Computed values

crystal	symmetry	case	theory	remark	result
MgGaAlSe4	I-4	-	GGA-PBEsol	-	directionally averaged hole effective mass (harmonic mean) 0.644 m_0
BaAl2ZrO6	P4/mmm	-	r²SCAN	-	directionally averaged hole effective mass (harmonic mean) 1.993 m_0
ordered Ge1.5Sn1.5N4	C2	-	GGA-PBE	-	directionally averaged hole effective mass (harmonic mean) 1.602 m_0
ScGaAl2N4	Cm	ε = -4.5% along [010], all other strain components zero	r²SCAN	-	directionally averaged hole effective mass (harmonic mean) 1.135 m_0; E(ε) − E(0) 26.38 meV/atom; longitudinal stress in uniaxial tension (+) or compression (−) -16.53 GPa
HfPtS2Se2	Pm	-	GGA-PBE	-	directionally averaged hole effective mass (harmonic mean) 0.726 m_0
GeSi2O6	C2	biaxially strained by +1% in the (001) plane	r²SCAN	doubtful	directionally averaged hole effective mass (harmonic mean) 3.242 m_0
Ca4PSbO	Amm2	Amm2 ordering, 67% unlike pairs	GGA-PBEsol	-	directionally averaged hole effective mass (harmonic mean) 0.380 m_0; total energy with respect to the I4mm-ordered phase 11.96 meV/atom
ordered W0.75Mo0.25O3	I4mm	under uniaxial strain of -0.8% in the [110] direction	r²SCAN	-	directionally averaged hole effective mass (harmonic mean) 1.599 m_0; E(ε) − E(0) 0.682 meV/atom; longitudinal stress in uniaxial tension (+) or compression (−) -1.808 GPa
LaScO3 (lanthanum scandate)	P3m1	-	r2SCAN+rVV10	-	directionally averaged hole effective mass (harmonic mean) 1.991 m_0
BaTiO3 (BTO)	Amm2	ε = +4.5% along [100], all other strain components zero	GLLB-SC	doubtful	directionally averaged hole effective mass (harmonic mean) 1.507 m_0
HfNbNO3	P21	-	r²SCAN	doubtful	directionally averaged hole effective mass (harmonic mean) 1.569 m_0
AlB3N4	C2/m	biaxially strained by +1% in the (001) plane	rVV10	-	directionally averaged hole effective mass (harmonic mean) 1.993 m_0; E(ε) − E(0) 2.809 meV/atom; ⟨σ∥⟩ (tension positive) 4.393 GPa
ordered Mg0.5Zn0.5Se	P-4m2	biaxially strained by -0.5% in the (100) plane	GGA-PBE	-	directionally averaged hole effective mass (harmonic mean) 0.354 m_0; E(ε) − E(0) 0.477 meV/atom; ⟨σ∥⟩ (tension positive) -0.469 GPa
In2GaAlO6	R3	-	PBE+D4	-	directionally averaged hole effective mass (harmonic mean) 1.670 m_0
Te6O11Br2	Cmcm	[001], [010] shear strain component = +3%	r²SCAN	-	directionally averaged hole effective mass (harmonic mean) 1.143 m_0; E(ε) − E(0) 1.143 meV/atom; shearing stress 0.706 GPa
defect chalcopyrite zinc gallium selenide	-	+3% biaxial strain parallel to (001), zero out-of-plane strain	GGA-PBE	-	directionally averaged hole effective mass (harmonic mean) 0.374 m_0; E(ε) − E(0) 9.758 meV/atom; ⟨σ∥⟩ (tension positive) 2.087 GPa
MgZnHf2O6	Pmc21	-	GGA-PBE	-	directionally averaged hole effective mass (harmonic mean) 1.099 m_0
Ga3SeS2	C2/m	+1.6% biaxial strain in the (010) plane	PBE+D3(BJ)	-	directionally averaged hole effective mass (harmonic mean) 0.358 m_0; E(ε) − E(0) 2.473 meV/atom; ⟨σ∥⟩ (tension positive) 1.061 GPa
LaYSc2O6	Cm	under uniaxial strain of +0.75% in the [100] direction	GGA-PBEsol	doubtful	directionally averaged hole effective mass (harmonic mean) 1.764 m_0
CdGeO3 (cadmium metagermanate)	R-3c	biaxially strained by -1% in the (0001) plane	GGA-PBEsol	-	directionally averaged hole effective mass (harmonic mean) 1.836 m_0; E(ε) − E(0) 3.157 meV/atom; ⟨σ∥⟩ (tension positive) -4.625 GPa
ordered Ge0.5Si2.5N4	Pm	[010], [001] shear strain component = +6.75%	LDA	-	directionally averaged hole effective mass (harmonic mean) 1.018 m_0
In3GaP4	R3m	-1.6% biaxial strain in the (0001) plane	LAK	-	directionally averaged hole effective mass (harmonic mean) 0.259 m_0
GaAlP2	P3m1	+1.6% uniaxial strain along [0001]	BLYP	-	directionally averaged hole effective mass (harmonic mean) 0.263 m_0
CdMnSe2	Cm	-	GGA-PBEsol	doubtful	directionally averaged hole effective mass (harmonic mean) 0.979 m_0